Q: What does DFT-PBEsol give for GaTi₂ (space group #63) (remark: without LO-TO splitting)?
A: The top zone-centre optical mode is 274 cm^-1.

Q: What does DFT-PBEsol give for V₂NbHfC₄ (space group #65) (remark: without LO-TO splitting)?
A: The top zone-centre optical mode is 803 cm^-1.

Q: What does DFT-PBEsol give for ordered CdS₀.₅Te₀.₅ (space group #166) (remark: without LO-TO splitting)?
A: The top zone-centre optical mode is 228 cm^-1.

Task: estimate the DFT (r2SCAN) result for ordered PbSnS₀.₅Se₁.₅ (space group #25) (remark: without LO-TO splitting).
Answer: top zone-centre optical mode 194 cm^-1

Q: What does DFT-PBEsol give for WTa₂HfC₄ (space group #25) (remark: without LO-TO splitting)?
A: The top zone-centre optical mode is 707 cm^-1.

Q: What does DFT-PBEsol give for ordered Sc₀.₂₅In₀.₅Ga₀.₂₅N (space group #12) (under biaxial strain of -1.5% in the (010) plane) (remark: without LO-TO splitting)?
A: The top zone-centre optical mode is 615 cm^-1.

Task: estimate the hybrid DFT (HSE06) result for CuInCa₂P₂ (space group #187) (remark: without LO-TO splitting).
Answer: top zone-centre optical mode 341 cm^-1

Q: What does DFT (r2SCAN) give for PbIn₂CaBr₆ (space group #146) (uniaxial strain ∥ [0001]: -3%) (remark: without LO-TO splitting)?
A: The top zone-centre optical mode is 184 cm^-1.

Q: What does SevenNet-0 (machine-learned potential) give for ordered Mg₀.₄Zn₀.₆S₀.₈Te₀.₂ (space group #160) (under biaxial strain of +1.5% in the (0001) plane) (remark: without LO-TO splitting)?
A: The top zone-centre optical mode is 367 cm^-1.

Q: What does optB88-vdW give for chalcopyrite zinc tin nitride (remark: without LO-TO splitting)?
A: The top zone-centre optical mode is 587 cm^-1.

Q: What does DFT (r2SCAN) give for Al₂Pt₄TiSc (space group #123) (remark: without LO-TO splitting)?
A: The top zone-centre optical mode is 310 cm^-1.

Task: estimate the DFT (r2SCAN) result for CuZn₃ (space group #139) (in the Au₃Cu lattice) (remark: without LO-TO splitting).
Answer: top zone-centre optical mode 117 cm^-1